We ran PBEsol+DMFT on InNiRuSc (space group F-43m) and found that its calculated VBM–CBM gap is 0.0 eV.